Simulation summary

DFT-PBEsol gives the band of the symmetric Hf-N stretch of N bonded to two C and Hf (mixed with the rock of CH3 bonded to N; symmetric N-C stretch of CH3 bonded to N; one mode per cell) at the reacting site after the step Zn-O-H* + Hf(NMe2)4 → Zn-O-Hf(NMe2)3* + HNMe2 (earlier: ZnMe2 binds at O-H and loses Me as CH4, then H2O replaces the grafted group's Me with OH, releasing CH4) on (101) surface of α-cristobalite SiO2 with 4.9 Q³ silanols/nm² (1.6 nm² supercell) (remark: not checked against measurements; the product may have lower forms) an out-of-plane IR intensity per cell of 12 km/mol.